Calculated properties

Task: estimate the HSE06 on r²SCAN geometries result for an H atom (of a hydroxyl; nearest O at 0.985 and 1.61 Å; its O has Zn at 2.05 Å (which has 5 O), Zn at 2.06 Å (5 O), In at 2.21 Å (6 O)) at interstitial H (charge -1; as a hydroxyl; nearest metals In at 2.3 Å, In at 2.5 Å, Zn at 2.5 Å, Zn at 2.6 Å and Zn at 2.7 Å) in amorphous phase of In-Ga-Zn-O with 2:1:3 cation stoichiometry (remark: such values missed their lab check, which had only other elements; a learned potential made the glass; metals trap two of the electrons, and in HSE06 such forms are almost never as stable as charge +1).
Answer: ²H QCC (C_Q) 0.216 MHz and asymmetry parameter of the nuclear quadrupole interaction 0.06

Task: estimate the HSE06 on r²SCAN geometries result for an H atom (neighbours Ga at 1.66 Å (which has 4 O), In at 2.03 Å (4 O), In at 2.37 Å (5 O); nearest O at 2.18 and 2.44 Å) at an O vacancy with one H 2.8 Å away (charge -1; as H on metal; the missing O was bonded to 3 In and 1 Ga; the metals nearest to the vacant site are Ga at 1.4 Å, In at 2.0 Å, In at 2.5 Å, In at 3.6 Å and Ga at 3.9 Å) in amorphous phase of In-Ga-Zn-O with 3:1:1 cation stoichiometry (remark: such values missed their lab check, which had only other elements; a learned potential made the glass; metals trap two of the electrons, and in HSE06 such forms are almost never as stable as charge +1).
Answer: ²H QCC (C_Q) 0.044 MHz and asymmetry parameter of the nuclear quadrupole interaction 0.47

Q: What does HSE06 on r²SCAN geometries give for an H atom (of a hydroxyl; nearest O at 1.000 and 1.67 Å; its O has Ga at 2.00 Å (which has 5 O), In at 2.13 Å (5 O), In at 2.47 Å (5 O)) at interstitial H (charge +1; as a hydroxyl; nearest metals Zn at 2.5 Å, Ga at 2.5 Å, Zn at 2.5 Å, In at 2.7 Å and In at 2.7 Å) in amorphous phase of In-Ga-Zn-O with 2:1:2 cation stoichiometry (remark: such values missed their lab check, which had only other elements; a learned potential made the glass; includes a lasting rearrangement of the glass)?
A: The ²H QCC (C_Q) is 0.194 MHz and the asymmetry parameter of the nuclear quadrupole interaction is 0.05.

Task: estimate the LAK on r²SCAN geometries result for an H atom (neighbours Zn at 1.63 Å (which has 3 O), Zn at 1.68 Å (3 O); nearest O at 2.56 and 2.61 Å) at an O vacancy holding two H (charge 0; as two H on metals; the missing O was bonded to 1 Ga and 3 Zn; nearest metals Ga at 1.6 Å, Zn at 2.1 Å, Zn at 2.2 Å, Zn at 3.0 Å and Zn at 3.5 Å) in amorphous ternary oxide containing gallium and zinc in a mole ratio of 1 to 5 (remark: such values missed their lab check, which had only other elements; a learned potential made the glass; includes a lasting rearrangement of the glass).
Answer: ²H QCC (C_Q) 0.054 MHz and asymmetry parameter of the nuclear quadrupole interaction 0.71

Q: What does HSE06 on r²SCAN geometries give for an H atom (of a hydroxyl; nearest O at 0.980 and 1.81 Å; its O has Zn at 2.00 Å (which has 4 O), Zn at 2.05 Å (3 O), Zn at 2.05 Å (6 O)) at interstitial H (charge -1; as a hydroxyl; nearest metals Zn at 2.5 Å, Zn at 2.5 Å, Zn at 2.7 Å, Ga at 2.8 Å and In at 3.1 Å) in amorphous phase of In-Ga-Zn-O with 1:1:2 cation stoichiometry (remark: such values missed their lab check, which had only other elements; a learned potential made the glass; it may ionize in a larger cell; metals trap two of the electrons, and in HSE06 such forms are almost never as stable as charge +1; includes a lasting rearrangement of the glass)?
A: The ²H QCC (C_Q) is 0.250 MHz and the asymmetry parameter of the nuclear quadrupole interaction is 0.05.

Q: What does LAK on r²SCAN geometries give for an H atom (neighbours In at 1.74 Å (which has 4 O); nearest O at 2.60 and 2.67 Å) at an O vacancy with one H 2.1 Å away (charge -1; as H on metal; the missing O was bonded to 2 In and 1 Ga; the metals nearest to the vacant site are Ga at 1.6 Å, In at 2.0 Å, In at 2.2 Å, In at 3.7 Å and Ga at 3.7 Å) in amorphous ternary oxide containing indium and gallium in a mole ratio of 1 to 1 (remark: such values missed their lab check, which had only other elements; a learned potential made the glass; it may ionize in a larger cell; metals trap two of the electrons, and in HSE06 such forms are almost never as stable as charge +1)?
A: The ²H QCC (C_Q) is 0.060 MHz and the asymmetry parameter of the nuclear quadrupole interaction is 0.17.

Task: estimate the LAK on r²SCAN geometries result for an H atom (of a hydroxyl; nearest O at 0.986 and 1.77 Å; its O has Ga at 2.00 Å (which has 5 O), In at 2.19 Å (5 O), In at 2.40 Å (6 O)) at interstitial H (charge +1; as a hydroxyl; nearest metals Ga at 2.5 Å, In at 2.6 Å, Ga at 2.6 Å, In at 2.7 Å and In at 2.9 Å) in amorphous ternary oxide containing indium and gallium in a mole ratio of 1 to 2 (remark: such values missed their lab check, which had only other elements; a learned potential made the glass).
Answer: ²H QCC (C_Q) 0.227 MHz and asymmetry parameter of the nuclear quadrupole interaction 0.01

Task: estimate the LAK on r²SCAN geometries result for an H atom (neighbours Ga at 1.58 Å (which has 4 O), Ga at 1.74 Å (4 O); nearest O at 2.38 and 2.39 Å) at an O vacancy holding one H (charge -1; as H on metal; the missing O was bonded to 3 Ga; nearest metals Ga at 1.6 Å, Ga at 1.8 Å, Ga at 2.5 Å, Ga at 3.4 Å and Ga at 3.6 Å) in amorphous ternary oxide containing indium and gallium in a mole ratio of 1 to 5 (remark: such values missed their lab check, which had only other elements; a learned potential made the glass; metals trap two of the electrons, and in HSE06 such forms are almost never as stable as charge +1).
Answer: ²H QCC (C_Q) 0.116 MHz and asymmetry parameter of the nuclear quadrupole interaction 0.04

Q: What does HSE06 on r²SCAN geometries give for an H atom (of a hydroxyl; nearest O at 1.003 and 1.59 Å; its O has In at 2.14 Å (which has 5 O), In at 2.18 Å (6 O), In at 2.59 Å (6 O)) at interstitial H (charge -1; as a hydroxyl; nearest metals In at 2.6 Å, In at 2.6 Å, In at 2.6 Å, Ga at 2.7 Å and Zn at 2.9 Å) in amorphous In-Ga-Zn oxide (In:Ga:Zn = 5:1:6) (remark: such values missed their lab check, which had only other elements; a learned potential made the glass; it may ionize in a larger cell; metals trap two of the electrons, and in HSE06 such forms are almost never as stable as charge +1; includes a lasting rearrangement of the glass)?
A: The ²H QCC (C_Q) is 0.183 MHz and the asymmetry parameter of the nuclear quadrupole interaction is 0.06.

Task: estimate the r2SCAN result for an H atom (neighbours In at 1.76 Å (which has 5 O), Zn at 2.22 Å (5 O); nearest O at 2.57 and 2.79 Å) at an O vacancy holding two H (charge 0; as two H on metals; the missing O was bonded to 2 In and 2 Zn; nearest metals In at 2.0 Å, Zn at 2.0 Å, Zn at 2.2 Å, In at 2.7 Å and Ga at 3.3 Å) in a-InGaZnO4 cooled at a rate of 3 × 10¹² K/s (remark: such values missed their lab check, which had only other elements; a learned potential made the glass).
Answer: ²H QCC (C_Q) 0.058 MHz and asymmetry parameter of the nuclear quadrupole interaction 0.15

Task: estimate the LAK on r²SCAN geometries result for an H atom (of a hydroxyl; nearest O at 0.972 and 2.04 Å; its O has In at 2.09 Å (which has 5 O), In at 2.28 Å (6 O), In at 2.41 Å (6 O)) at interstitial H (charge +1; as a hydroxyl; nearest metals In at 2.5 Å, In at 2.5 Å, In at 2.8 Å, In at 3.0 Å and In at 3.3 Å) in amorphous phase of In-Ga-Zn-O with 4:1:1 cation stoichiometry (remark: such values missed their lab check, which had only other elements; a learned potential made the glass).
Answer: ²H QCC (C_Q) 0.281 MHz and asymmetry parameter of the nuclear quadrupole interaction 0.04

Q: What does r2SCAN give for an H atom (of a hydroxyl; nearest O at 0.990 and 1.70 Å; its O has In at 2.08 Å (which has 5 O), In at 2.24 Å (6 O)) at interstitial H (charge -1; as a hydroxyl; nearest metals In at 2.6 Å, In at 2.6 Å, In at 3.0 Å, In at 3.0 Å and Ga at 3.2 Å) in amorphous ternary oxide containing indium and gallium in a mole ratio of 3 to 1 (remark: such values missed their lab check, which had only other elements; a learned potential made the glass; it may ionize in a larger cell; metals trap two of the electrons, and in HSE06 such forms are almost never as stable as charge +1; includes a lasting rearrangement of the glass)?
A: The ²H QCC (C_Q) is 0.216 MHz and the asymmetry parameter of the nuclear quadrupole interaction is 0.13.

Task: estimate the LAK on r²SCAN geometries result for an H atom (neighbours In at 1.88 Å (which has 5 O), In at 2.07 Å (5 O); nearest O at 2.55 and 2.58 Å) at an O vacancy holding one H (charge -1; as H on metal; the missing O was bonded to 4 In; nearest metals In at 2.1 Å, In at 2.2 Å, In at 2.3 Å, In at 2.4 Å and Ga at 2.7 Å) in amorphous ternary oxide containing indium and gallium in a mole ratio of 2 to 1 (remark: such values missed their lab check, which had only other elements; a learned potential made the glass; it may ionize in a larger cell; metals trap two of the electrons, and in HSE06 such forms are almost never as stable as charge +1; the sign means little, as η is near 1).
Answer: ²H QCC (C_Q) 0.033 MHz and asymmetry parameter of the nuclear quadrupole interaction 0.96

Task: estimate the r2SCAN result for an H atom (neighbours In at 1.91 Å (which has 3 O), In at 1.93 Å (5 O); nearest O at 2.67 and 2.69 Å) at an O vacancy with one H 2.5 Å away (charge -1; as H on metal; the missing O was bonded to 4 In; the metals nearest to the vacant site are In at 1.6 Å, In at 1.9 Å, In at 2.4 Å, In at 2.6 Å and Zn at 3.6 Å) in amorphous ternary oxide containing indium and zinc in a mole ratio of 2 to 1 (remark: such values missed their lab check, which had only other elements; a learned potential made the glass; it may ionize in a larger cell; metals trap two of the electrons, and in HSE06 such forms are almost never as stable as charge +1).
Answer: ²H QCC (C_Q) 0.040 MHz and asymmetry parameter of the nuclear quadrupole interaction 0.44

Task: estimate the HSE06 on r²SCAN geometries result for an H atom (neighbours In at 1.90 Å (which has 5 O), In at 1.92 Å (5 O), In at 2.37 Å (5 O); nearest O at 2.60 and 2.72 Å) at an O vacancy holding one H (charge +1; as H on metal; the missing O was bonded to 4 In; nearest metals In at 2.0 Å, In at 2.1 Å, In at 2.2 Å, In at 2.9 Å and In at 3.5 Å) in In2O3 in the amorphous phase (remark: such values missed their lab check, which had only other elements; a learned potential made the glass).
Answer: ²H QCC (C_Q) 0.061 MHz and asymmetry parameter of the nuclear quadrupole interaction 0.36

Q: What does HSE06 on r²SCAN geometries give for an H atom (neighbours Ga at 1.69 Å (which has 4 O), In at 2.10 Å (5 O), In at 2.13 Å (4 O); nearest O at 2.34 and 2.45 Å) at interstitial H (charge -1; as H on metal; nearest metals Ga at 1.7 Å, In at 2.1 Å, In at 2.1 Å, In at 2.9 Å and Ga at 3.2 Å) in amorphous phase of In-Ga-Zn-O with 3:2:1 cation stoichiometry (remark: such values missed their lab check, which had only other elements; a learned potential made the glass; usually not the lowest form at this charge)?
A: The ²H QCC (C_Q) is 0.039 MHz and the asymmetry parameter of the nuclear quadrupole interaction is 0.66.

Q: What does r2SCAN give for an H atom (neighbours Ga at 1.64 Å (which has 3 O), Zn at 1.82 Å (3 O); nearest O at 2.72 and 2.81 Å) at interstitial H (charge -1; as H on metal; nearest metals Ga at 1.6 Å, Zn at 1.8 Å, Zn at 3.0 Å, Ga at 3.4 Å and Ga at 3.4 Å) in amorphous ternary oxide containing gallium and zinc in a mole ratio of 2 to 1 (remark: such values missed their lab check, which had only other elements; a learned potential made the glass; usually not the lowest form at this charge)?
A: The ²H QCC (C_Q) is 0.070 MHz and the asymmetry parameter of the nuclear quadrupole interaction is 0.20.

Q: What does HSE06 on r²SCAN geometries give for an H atom (neighbours Zn at 1.62 Å (which has 3 O), In at 2.12 Å (4 O); nearest O at 2.73 and 2.83 Å) at an O vacancy holding two H (charge 0; as two H on metals; the missing O was bonded to 2 In and 2 Zn; nearest metals Zn at 1.9 Å, In at 2.4 Å, Zn at 2.6 Å, In at 2.8 Å and Zn at 3.0 Å) in amorphous ternary oxide containing indium and zinc in a mole ratio of 1 to 2 (remark: such values missed their lab check, which had only other elements; a learned potential made the glass)?
A: The ²H QCC (C_Q) is 0.050 MHz and the asymmetry parameter of the nuclear quadrupole interaction is 0.52.

Q: What does LAK on r²SCAN geometries give for an H atom (neighbours Zn at 1.60 Å (which has 3 O), Zn at 1.78 Å (2 O); nearest O at 2.85 and 2.91 Å) at an O vacancy holding two H (charge 0; as two H on metals; the missing O was bonded to 4 Zn; nearest metals Zn at 1.6 Å, Zn at 1.8 Å, Zn at 2.3 Å, Zn at 2.6 Å and Zn at 3.4 Å) in amorphous ternary oxide containing gallium and zinc in a mole ratio of 1 to 2 (remark: such values missed their lab check, which had only other elements; a learned potential made the glass)?
A: The ²H QCC (C_Q) is 0.065 MHz and the asymmetry parameter of the nuclear quadrupole interaction is 0.35.

Q: What does r2SCAN give for an H atom (of a hydroxyl; nearest O at 0.971 and 2.42 Å; its O has Ga at 1.87 Å (which has 4 O), In at 2.25 Å (6 O)) at interstitial H (charge +1; as a hydroxyl; nearest metals Ga at 2.3 Å, In at 2.8 Å, Ga at 3.0 Å, Zn at 3.1 Å and Ga at 3.2 Å) in amorphous phase of In-Ga-Zn-O with 1:4:1 cation stoichiometry (remark: such values missed their lab check, which had only other elements; a learned potential made the glass; includes a lasting rearrangement of the glass)?
A: The ²H QCC (C_Q) is 0.283 MHz and the asymmetry parameter of the nuclear quadrupole interaction is 0.11.

Q: What does LAK on r²SCAN geometries give for an H atom (neighbours Ga at 1.54 Å (which has 3 O); nearest O at 2.33 and 2.42 Å) at an O vacancy with one H 2.8 Å away (charge -1; as H on metal; the missing O was bonded to 3 Ga; the metals nearest to the vacant site are Ga at 1.5 Å, Ga at 1.6 Å, Ga at 2.3 Å, Ga at 2.9 Å and Ga at 3.1 Å) in amorphous ternary oxide containing gallium and zinc in a mole ratio of 5 to 1 (remark: such values missed their lab check, which had only other elements; a learned potential made the glass; metals trap two of the electrons)?
A: The ²H QCC (C_Q) is 0.085 MHz and the asymmetry parameter of the nuclear quadrupole interaction is 0.05.

Q: What does HSE06 on r²SCAN geometries give for an H atom (of a hydroxyl; nearest O at 0.996 and 1.59 Å; its O has Ga at 1.83 Å (which has 4 O), Zn at 1.95 Å (4 O)) at interstitial H (charge -1; as a hydroxyl; nearest metals Ga at 2.4 Å, Zn at 2.5 Å, Zn at 2.5 Å, Ga at 2.8 Å and Ga at 3.0 Å) in amorphous Ga-Zn oxide (Ga:Zn = 1:1) (remark: such values missed their lab check, which had only other elements; a learned potential made the glass; metals trap two of the electrons)?
A: The ²H QCC (C_Q) is 0.196 MHz and the asymmetry parameter of the nuclear quadrupole interaction is 0.15.

Task: estimate the LAK on r²SCAN geometries result for an H atom (neighbours Ga at 1.62 Å (which has 4 O), In at 2.27 Å (5 O); nearest O at 2.55 and 2.62 Å) at an O vacancy holding one H (charge -1; as H on metal; the missing O was bonded to 2 In and 2 Ga; nearest metals Ga at 1.8 Å, In at 2.4 Å, Ga at 2.5 Å, In at 3.1 Å and In at 3.3 Å) in amorphous In-Ga-Zn oxide (In:Ga:Zn = 2:3:1) (remark: such values missed their lab check, which had only other elements; a learned potential made the glass; it may ionize in a larger cell; metals trap two of the electrons, and in HSE06 such forms are almost never as stable as charge +1).
Answer: ²H QCC (C_Q) 0.066 MHz and asymmetry parameter of the nuclear quadrupole interaction 0.16

Task: estimate the LAK on r²SCAN geometries result for an H atom (neighbours Zn at 1.62 Å (which has 3 O), In at 1.86 Å (4 O); nearest O at 2.46 and 2.50 Å; H at 2.20 Å) at an O vacancy holding two H (charge 0; as two H on metals; the missing O was bonded to 3 In and 1 Zn; nearest metals Zn at 1.9 Å, In at 2.1 Å, In at 2.2 Å, In at 2.8 Å and In at 3.0 Å) in amorphous ternary oxide containing indium and zinc in a mole ratio of 1 to 1 (remark: such values missed their lab check, which had only other elements; a learned potential made the glass).
Answer: ²H QCC (C_Q) 0.075 MHz and asymmetry parameter of the nuclear quadrupole interaction 0.32